First-principles data

hybrid DFT (HSE06) predicts that neutral Ni on the Ir site in intermetallic HfIrRhNi (space group Pmmm, no. 47) (32-atom supercell) has a D(E) averaged from about 0.4 eV below to about 0.4 eV above E_F of 0.561 states/eV per atom. mBEEF gives intermetallic MgLaSn (space group P63/mmc, no. 194) a D(E) averaged from about 0.4 eV below to about 0.4 eV above E_F of 0.528 states/eV per atom. HISS gives intermetallic BaPt2Ga2 (space group I4/mmm, no. 139) a D(E) averaged from about 0.4 eV below to about 0.4 eV above E_F of 0.437 states/eV per atom. hybrid DFT (HSE06) predicts that a neutral Cu-on-Co antisite in CuCo3Ni2S8 (space group R3m) (28-atom cell) has a D(E) averaged from about 0.4 eV below to about 0.4 eV above E_F of 0.275 states/eV per atom. hybrid DFT (HSE06) gives a substitutional Pt impurity at the Ir site in strontium iridium cobalt silicide Sr2IrCoSi2 (space group P-4m2, no. 115) (site fraction 1/4) a D(E) averaged from about 0.4 eV below to about 0.4 eV above E_F of 0.376 states/eV per atom. DFT (r2SCAN) predicts that a substitutional Na impurity at the In site (6-fold site) in indium sulfide In3S4 (space group I41/amd, no. 141) (site fraction 1/12) has a D(E) averaged from about 0.4 eV below to about 0.4 eV above E_F of 0.199 states/eV per atom. r2SCAN+SOC gives intermetallic TaIrRhZn (space group I-4m2, no. 119) a D(E) averaged from about 0.4 eV below to about 0.4 eV above E_F of 0.282 states/eV per atom. HSE03 gives a neutral Ge vacancy (site 3 of 3) in Ge5Si2C (space group Cmm2, no. 35) (32-atom supercell) a D(E) averaged from about 0.4 eV below to about 0.4 eV above E_F of 0.200 states/eV per atom. MS-B86bl gives a neutral Hf interstitial in intermetallic Hf3Fe2In (space group P4/mmm, no. 123) (24-atom supercell) a D(E) averaged from about 0.4 eV below to about 0.4 eV above E_F of 0.594 states/eV per atom. rSCAN predicts that AuAg (space group P-6m2) has a D(E) averaged from about 0.4 eV below to about 0.4 eV above E_F of 0.271 states/eV per atom. DFT (r2SCAN) gives a substitutional Bi impurity at the Sb site in strontium gold antimonide Sr2Au2Sb (space group Immm, no. 71) (25% Bi-doped) a D(E) averaged from about 0.4 eV below to about 0.4 eV above E_F of 0.412 states/eV per atom. DFT (r2SCAN) gives a substitutional Pt impurity at the Pd site (4-fold site) in intermetallic Y2Pd3AgAl4 (space group C222, no. 21) (site fraction 1/9) a D(E) averaged from about 0.4 eV below to about 0.4 eV above E_F of 0.567 states/eV per atom. r2SCAN+rVV10+SOC predicts that a substitutional Cd impurity at the In site in indium bismuth oxide InBiO2 (space group R-3m, no. 166) (site fraction 1/7) has a D(E) averaged from about 0.4 eV below to about 0.4 eV above E_F of 0.133 states/eV per atom. DFT (LDA) gives a substitutional Cu impurity at the Pt site in platinum arsenide PtAs (space group P-3m1, no. 164) (site fraction 1/18) a D(E) averaged from about 0.4 eV below to about 0.4 eV above E_F of 0.397 states/eV per atom. hybrid DFT (HSE06) gives intermetallic VCr5 (space group Cmmm, no. 65) a D(E) averaged from about 0.4 eV below to about 0.4 eV above E_F of 0.418 states/eV per atom. HSE12s predicts that LaNi2GeN (space group C2/c, no. 15) has a D(E) averaged from about 0.4 eV below to about 0.4 eV above E_F of 0.377 states/eV per atom. DFT (PBEsol) predicts that a substitutional Mg impurity at the Ag site in intermetallic Au6AgSn5 (space group Pm, no. 6) (site fraction 1/4) has a D(E) averaged from about 0.4 eV below to about 0.4 eV above E_F of 0.364 states/eV per atom. r2SCAN+SOC gives Pb substituting for Ti in B11 TiAu (space group P4/nmm) (1 in 16) a D(E) averaged from about 0.4 eV below to about 0.4 eV above E_F of 0.566 states/eV per atom. DFT (r2SCAN) predicts that a substitutional Sn impurity at the Zn site in intermetallic LaAu4ZnAl2 (space group R-3m, no. 166) (site fraction 1/4) has a D(E) averaged from about 0.4 eV below to about 0.4 eV above E_F of 0.384 states/eV per atom. hybrid DFT (HSE06) predicts that neutral As on the B site (site 1 of 5) in Ga3B5N4As4 (space group Cm, no. 8) (32-atom supercell) has a D(E) averaged from about 0.4 eV below to about 0.4 eV above E_F of 0.062 states/eV per atom. DFT (r2SCAN) gives a substitutional As impurity at the N site (site 4 of 6) in NbW6CN6 (space group P3m1, no. 156) (16.7% As-doped) a D(E) averaged from about 0.4 eV below to about 0.4 eV above E_F of 0.395 states/eV per atom. DFT (PBEsol) gives In substituting for Ge in W3Mo2Ge2Si8 (space group C2/m) (1 in 6) a D(E) averaged from about 0.4 eV below to about 0.4 eV above E_F of 0.186 states/eV per atom. vdW-DF-cx gives the calcium iridium sulfide Ca5Ir3S12 (space group P-62m, no. 189) a D(E) averaged from about 0.4 eV below to about 0.4 eV above E_F of 0.603 states/eV per atom. optPBE-vdW gives Au substituting for Ni (13-fold site) in Fe3Co4Pt3Ni2 (space group Pm) (1 in 6) a D(E) averaged from about 0.4 eV below to about 0.4 eV above E_F of 1.030 states/eV per atom, a spin polarization near E_F of -55.76 %, a total spin moment m_s of the cell of 52.57 μ_B and a maximum local spin moment of 2.801 μ_B. hybrid DFT (HSE06) predicts that a neutral Ag vacancy (next to 7 Ag and 3 Sb) in barium silver antimonide BaAg3Sb2 (space group P-1, no. 2) (24-atom supercell) has a D(E) averaged from about 0.4 eV below to about 0.4 eV above E_F of 0.169 states/eV per atom. r2SCAN+SOC predicts that a neutral Hf vacancy in titanium hafnium niobium carbide Ti2HfNb2C5 (space group R3m, no. 160) (40-atom supercell) has a D(E) averaged from about 0.4 eV below to about 0.4 eV above E_F of 0.263 states/eV per atom. hybrid DFT (HSE06) gives a substitutional Ag impurity at the Cu site (7-fold site) in strontium copper germanide SrCu3Ge2 (space group P63/mmc, no. 194) (site fraction 1/18) a D(E) averaged from about 0.4 eV below to about 0.4 eV above E_F of 0.333 states/eV per atom. DFT (LDA) gives intermetallic SrYIr4 (space group F-43m, no. 216) a D(E) averaged from about 0.4 eV below to about 0.4 eV above E_F of 0.766 states/eV per atom. DFT (r2SCAN) predicts that a substitutional Al impurity at the Mg site (11-fold site) in β′-Mg9Si5 (site fraction 1/18) has a D(E) averaged from about 0.4 eV below to about 0.4 eV above E_F of 0.142 states/eV per atom. DFT (r2SCAN) gives a substitutional Cu impurity at the Mn site in intermetallic MnFe2Pd4Ni5 (space group P4/mmm, no. 123) (site fraction 1/4) a D(E) averaged from about 0.4 eV below to about 0.4 eV above E_F of 0.631 states/eV per atom, a spin polarization near E_F of -51.83 %, a total spin moment m_s of the cell of 55.59 μ_B and a maximum local spin moment of 3.642 μ_B. DFT (PBEsol) predicts that a substitutional Cd impurity at the Al site (8-fold site) in intermetallic CoNi2Cu3Al6 (space group Cmmm, no. 65) (16.7% Cd-doped) has a D(E) averaged from about 0.4 eV below to about 0.4 eV above E_F of 0.340 states/eV per atom, a total spin moment m_s of the cell of 0.000 μ_B and a maximum local spin moment of 0.000 μ_B. DFT (r2SCAN) gives a neutral Ni vacancy in intermetallic Mo2CoNi (space group P4/mmm, no. 123) (32-atom supercell) a D(E) averaged from about 0.4 eV below to about 0.4 eV above E_F of 0.770 states/eV per atom, a spin polarization near E_F of 10.27 %, a total spin moment m_s of the cell of 7.387 μ_B and a maximum local spin moment of 1.371 μ_B.